Computed values

compound & space group & case & theory & remark & result \\
\hline
a-HfO$_2$ (6.7 OH/nm²) & - & reaction [CH3O3S]* + HfCp(NMe2)3 → NMe2* + [CH3O3S]Hf(C5H5)(NMe2)2* (HfCp(NMe2)3 = (cyclopentadienyl)tris(dimethylamido)hafnium) at a full inhibitor layer of methanesulfonic acid (bound by MeSO3H + OH* → CH3SO3* + H2O; 4.2 per nm²), 1.19 nm² slab cell, gas phase at 10 Pa & transition-state theory on HSE06-D3(BJ)//r2SCAN+rVV10 & not checked against measurements; from a constrained structure, not a true saddle; one patch of a glass that a learned potential made; with estimated vibrations & Arrhenius E$_a$ of the reaction from the adsorbed state at 250 °C 1.98 eV; log10 of the first-order rate constant for reaction of the adsorbed species, in s⁻¹, at 250 °C -11.0; log10 of the forward rate per site in s⁻¹ at 250 °C, ignoring the reverse reaction -18.7 \\
zincblende AlAs & F$\bar{4}$3m & vacancy on As's site, q = +3, without phonon-carrier scattering & r2SCAN + T-matrix and Boltzmann transport & this method missed its lab check on dopants that give free carriers; the defect's scattering is probably a little low; a lower structure may have been missed; this charge state may not be the stable one & phonon thermal conductivity at 300 K and a defect density of 1 × 10¹⁷ cm⁻³ 99.7 W/mK; κ$_{lat}$(300 K) at a defect concentration of 1×10¹⁸ cm⁻³ 92.9 W/mK; lattice thermal conductivity at 300 K for a defect concentration of 1 × 10¹⁹ cm⁻³ 60.6 W/mK; lattice heat conductivity for 1 × 10²⁰ defects per cubic centimetre at 300 K 22.1 W/mK; phonon heat conductivity for 1 × 10²¹ defects per cubic centimeter at 300 K 6.92 W/mK \\
bare platinum(111) & - & reaction HfCpCl3 → C5H4Cl3Hf* + H* (by C-H scission; HfCpCl3 = trichloro(cyclopentadienyl)hafnium), 1.07 nm² supercell & RPBE//r2SCAN+rVV10 & r2SCAN+rVV10 missed its lab check on barriers; its electronic state is in doubt & activation energy E$_a$ referenced to the adsorbed state 0.84 eV; TS energy relative to separated reactants 1.48 eV \\
diamond cubic Si & - & Ge$_{i}$, net spin moment: 0 μB for charge +2, 1 μB for charge +1 & DD-r2SCAN & one charge is never the lowest (negative U); such values missed their lab check & E(q = +2, R$_{eq}$ of q = +1) − E(q = +2, R$_{eq}$ of q = +2) 0.27 eV; Huang–Rhys factor S for relaxation in charge state +2 from the geometry of charge state +1 20; effective phonon energy ħΩ in charge state +2, along the +2/+1 configuration coordinate 14 meV; effective phonon energy ħΩ in charge state +1, along the +2/+1 configuration coordinate 11 meV; emission FWHM at 0 K for hole capture in charge state +1 0.16 eV \\